DFT results

[DFT-r2SCAN] wurtzite GaSb in P63mc, no. 186, temperature: 300: lattice thermal conductivity along the c axis at 300 K (BTE, r2SCAN) = 26.99 W m-1 K-1; vs experimental value: GaSb (zincblende, F-43m): thermal conductivity = 0.32 W/(cm K) (single crystal, 300 K)
[DFT-r2SCAN] MgNi3O6 in Cmmm: theoretical electronic band gap = 0.14 eV
[r2SCAN, from the Fermi surface] hexagonal SrAg4Au in P-6m2, no. 187: average plasma frequency ωp = 6.24 eV
[r2SCAN+rVV10] monoclinic SbOCl in P21/c, no. 14: bulk modulus K = 23 GPa
[rev-vdW-DF2] monoclinic HfGeTe4 in Cm, no. 8: enthalpy of formation = -0.43 eV atom⁻¹
[DFT-r2SCAN] rhombohedral Ba2BiSbO6 in R-3, no. 148: density = 7.41 g/cm^3, E_hull (compound itself excluded from the hull) = -42 meV per atom, cohesive energy (E_coh) = 4.83 eV atom⁻¹
[DFT-r2SCAN] (0001)-oriented rhombohedral Tc4C surface in R-3m, no. 166: work function Φ = 4.40 eV
[DFT-r2SCAN] NiRh3Be16Al4 in P-43m: r2SCAN resistivity of a square wire of width 8 nm at 300 K = 81.5 μΩ-cm
[DFT-r2SCAN] cubic Sr2MgSbO6 in Fm-3m, no. 225 (remark: the magnetic order is undecided): net spin moment = 0.10 Bohr magnetons per atom
[r2SCAN's bands fitted to HSE06's (with spin-orbit coupling)] ZnAs2 in P41212, temperature: 600, bands: hse06, carriers: electrons, doping: 19: energy gap Eg of the band structure used, at the HSE06+SOC level = 1.71 eV
[DFT-r2SCAN] tetragonal FeCo4Ni3 in I4/mmm, no. 139: density = 8.98 g/cm^3, E_hull (compound itself excluded from the hull) = 51 meV per atom, cohesive energy (E_coh) = 4.71 eV atom⁻¹, DOS at the Fermi level = 0.72 per eV per atom
[r2SCAN+rVV10] cubic Sr2AuSb in Fm-3m, no. 225: shear modulus G = 26 GPa, modulus of elasticity = 64 GPa
[PBEsol+U] CrNbO4 in P-421m: high-frequency dielectric constant ε∞ = 6.81, lowest zone-centre optical mode frequency = 119 1/cm, ω_max(Γ) with LO–TO splitting = 819 1/cm, ω_min of the polar optical modes = 119 1/cm, birefringence Δn at zero frequency = 2.79
[DFT-r2SCAN] InAl3Te6 in Pm: density = 4.71 g/cm^3, E_hull (compound itself excluded from the hull) = 17 meV per atom, cohesive energy (E_coh) = 3.20 eV atom⁻¹
[optB86b-vdW] Ta5Se8 in P-3m1: net spin moment = 0.10 Bohr magnetons per atom
[DFT-r2SCAN] cubic Ni2ZnIn in Fm-3m, no. 225: cell volume per atom = 13.4 Å^3/atom